First-principles data

Q: What does DFT (PBEsol) give for Al diffusion along the Σ13 (510)[001] symmetric tilt grain boundary in bcc Mo (remark: the same calculation in r2SCAN missed its lab check; may depend on the cell's width)?
A: The migration barrier of the pair of substitutional Al and a vacancy on Mo sites (along [001]) is 1.72 eV and the migration barrier of the Al interstitial or interstitialcy (along [1-50]) is 4.15 eV.